Calculated properties

r²SCAN run on Ta4Co5 (space group I4/mmm, No. 139) finished: total magnetic moment per atom = 0.47 μ_B/atom
r²SCAN run on NbRuAs (space group F-43m, No. 216) finished: volume per atom = 17.4 Å³/atom
r2SCAN+rVV10 run on Ba3TiP3 (space group Cmce, No. 64) finished: electron occupation of the 5p subshell per barium atom = 6.0, barium 5p band centre (filled states only, Fermi level at zero) = -14.37 eV, electron occupation of the 3d subshell per titanium atom = 2.9, titanium 3d band centre (filled states only, Fermi level at zero) = -2.66 eV, electron occupation of the 3p subshell per phosphorus atom = 4.6, phosphorus 3p band centre (filled states only, Fermi level at zero) = -2.77 eV
r2SCAN+rVV10 run on Y6RhTe5 (space group C2/m, No. 12) finished: total spin magnetic moment with spin-orbit coupling = 0.43 μB per formula unit